Simulation summary

Crystal	Case	Theory	Remark	Result
Hf(OtBu)4 adsorbed on amorphous Si3N4 with 4.3 NH2 and 4.3 NH per nm²	coverage 0.43 per nm², intact	RPBE-D3//r2SCAN+rVV10	not checked against measurements; one small patch, and a learned potential made the glass; the surface is metastable, as it has a lower form	E_ads (negative for stable adsorption) -1.13 eV
a-SiO2 with an OH site density of 4.1 sites/nm²	reaction O-H* + MoO2Cl2 → O-MoO2Cl* + HCl at a full inhibitor layer of trimethoxy(phenyl)silane (bound by SiPh(OMe)3 + H* → SiC8H11O2* + CH4O; 2.1 per nm²), less one molecule per cell,, 1.45 nm² cell, gas at 10 Pa	transition-state theory on optB88-vdW//r2SCAN+rVV10	not checked against measurements; one patch of a glass that a learned potential made; the reference layer relaxed to a lower form; the slab has a lower form; with estimated vibrations	log10 of net reaction events per site per second at 250 °C, disregarding competing reactions 1.5; log10 of net reaction events per site per second at 400 °C, disregarding competing reactions 1.0; log10 of net reaction events per site per second at 550 °C, disregarding competing reactions 0.8
bare molybdenum(110)	MoOCl4 adsorbed on a full inhibitor layer of bis(dimethylamino)dimethylsilane (bound by SiMe2(NMe2)2 → SiC6H17N2* + ½ H2; 2.0 per nm²), less one molecule per cell,, 1.54 nm² cell, gas at 10 Pa	transition-state theory on r2SCAN+rVV10	not checked against measurements; with estimated vibrations	log10(θ) at adsorption-desorption equilibrium for the intact molecule, 400 °C, reactions ignored 0.0
a-InGaO (In:Ga = 1:1)	In atom (neighbours O at 2.04, 2.05, 2.11 and 2.14 Å; nearest metal Ga at 3.37 Å; 4.79 Å from the defect) at an O vacancy (charge +1; the missing O was bonded to 3 Ga; nearest metals Ga at 1.9 Å, Ga at 2.2 Å, Ga at 2.2 Å, Ga at 3.3 Å and In at 3.3 Å)	r²SCAN	not checked against measurements; a learned potential made the glass; it may ionize in a larger cell; this method's Ga and In couplings were 30 to 70% too small in two measured radicals; the isotropic part lacks core polarization; this form is never the stable one in HSE06	isotropic hyperfine interaction with the indium-115 nucleus 195 MHz; principal value of A(¹¹⁵In) with the smallest magnitude 192 MHz; A_mid(¹¹⁵In) (hyperfine principal value of intermediate magnitude) 193 MHz; A_max(¹¹⁵In) (hyperfine principal value of largest magnitude) 201 MHz
isolated neutral Rh–Re diatomic system	lowest electronic state found	scalar-relativistic r2SCAN	-	HOMO eigenvalue at an interatomic distance of 0.9 Å -4.61 eV; HOMO eigenvalue at an interatomic distance of 1 Å -4.50 eV; HOMO eigenvalue at an interatomic distance of 1.1 Å -4.46 eV; HOMO eigenvalue at an interatomic distance of 1.2 Å -3.50 eV; HOMO eigenvalue at an interatomic distance of 1.3 Å -3.72 eV; HOMO eigenvalue at an interatomic distance of 1.4 Å -3.89 eV
a-GaZnO (Ga:Zn = 2:1)	O vacancy holding one H (charge 0; as H on metal; the missing O was bonded to 2 Ga and 1 Zn; nearest metals Zn at 1.8 Å, Ga at 1.8 Å, Ga at 2.4 Å, Ga at 3.0 Å and Ga at 3.3 Å)	r²SCAN	not checked against measurements; a learned potential made the glass; this form is never the stable one in HSE06	root-mean-square width of the entire electron spin resonance spectrum arising from indium, gallium and hydrogen hyperfine interactions 67.6 mT; standard deviation of the complete electron paramagnetic resonance line shape from hyperfine coupling to all indium, gallium and hydrogen nuclei but the single largest contributor 3.3 mT; effective fraction of the ~170-atom cell over which the spin is delocalised (participation ratio) 0.041
a shorted capacitor of polar (Pca21) Hf0.5Zr0.5O2 (001) between W-ended WN(0001) electrodes	8 cation planes thick, ordered alloy, NiAs-type WN strained to fit the film, abrupt single-domain model, polarization counted from cubic fluorite	self-consistent HSE06 on r2SCAN+rVV10 geometries	not checked against measurements; the electrode is strained by up to 7.2%; a hybrid is unreliable in the metal	out-of-plane electric field E_film (negative if opposed to the polarization P) 0.0 MV/cm
bare bixbyite Sc2O3(111)	reaction Sc(HCOO)3* + 3 H* (on O) → Sc vacancy holding 3 H + Sc(HCOO)3(g) at a top Sc atom (originally bonded to 5 O), 1.67 nm² cell	rev-vdW-DF2//r2SCAN+rVV10	not checked against measurements; a state may be metastable; the last uptake includes an O atom's return to its site	etch product desorption energy 4.44 eV
amorphous phase of In-Ga-Zn-O with 2:1:1 cation stoichiometry	O atom (bonded to 1 In and 2 Ga; 3.57 Å from the defect) at an O vacancy holding one H (charge +1; as H on metal; the missing O was bonded to 1 In, 1 Ga and 2 Zn; nearest metals In at 1.9 Å, Zn at 2.0 Å, Zn at 2.1 Å, Ga at 2.2 Å and Ga at 3.6 Å)	HSE06 on r2SCAN geometries	such values missed their lab check; a learned potential made the glass	¹⁷O quadrupolar coupling constant C_Q 4.20 MHz
layered hexagonal (held flat) GaN with Mg on 8.33% of the cation sites and Si on 8.33% of the cation sites	stress-free, one quasi-random Ga40Mg4Si4N48 cell	r2SCAN+rVV10	not checked against measurements	energy relative to the wurtzite phase 440.6 meV per formula unit
H3PO4-mediated Ge–O bond scission in the SiGe model cluster GeH2(SiH3)-OH in water	3 further explicit waters, etchant at 1 mol/L, associative path	r2SCAN-D4/SMD//B3LYP-D4	this method missed its lab check; the change with temperature is unreliable	log10 of the per-bond transition state theory rate in s⁻¹ at 80 °C in 1 M etchant 5.1; log10 of the per-bond transition state theory rate in s⁻¹ at 160 °C in 1 M etchant 4.9
the reaction BO* → B* + O* on Al/Co-terminated CoAl(110)	-	harmonic transition-state theory on RPBE//rev-vdW-DF2	-	log10 of the forward rate coefficient in s⁻¹ at 200 °C -5.6; log10 of the forward rate coefficient in s⁻¹ at 300 °C -2.6; log10 of the forward rate coefficient in s⁻¹ at 400 °C -0.4; log10 of the backward rate constant in site⁻¹ s⁻¹ at 300 °C and unit coverages 6.2